DFT results

| Compound | System | Method | Remark | Apparent activation energy relative to the gas-phase reactant [eV] |
|---|---|---|---|---|
| reaction TiCpCl3* → TiCl3* + (Cp)* on Si-terminated C54-TiSi2(111) precovered with 8.8 Cl per nm² | surface cell area 1.36 nm² | r²SCAN+rVV10//rev-vdW-DF2 | the same calculation in rev-vdW-DF2 missed its lab check on clean surfaces' barriers; the surface itself rearranges; counts from the reactant's rearranged layer; the top may be too high, as its layer is in a higher form than the reactant's; the search may have missed a lower arrangement of the layer; may include a further rebuilding of the surface; a lower path may have been missed; only an estimate, as no saddle converged | 3.46 |